Computed values

transition state for the gas-phase ligand-exchange reaction MoF6 + Al(CH3)2Cl → MoClF5 + Al(CH3)2F, singlet pathway, elementary step 2 of 2 by ωB97X-D3(BJ) -> d(Al–F) for the bond formed by the reaction 1.69 angstrom, Mayer bond order of the new Al–F bond made by the reaction 0.92
product complex of the gas-phase ligand exchange MoF6 + Al(N(CH3)2)3 → Mo(N(CH3)2)F5 + Al(N(CH3)2)2F, total electron spin 0 by ωB97X-V -> d(Al–F) for the bond formed by the reaction 1.70 angstrom, Mayer bond order of the new Al–F bond made by the reaction 0.93